Computed values

[HSE06] chalcopyrite copper indium telluride, Fe-for-In substitution, 1 in 8 (remark: doubtful): ΔE_sub = 0.9 eV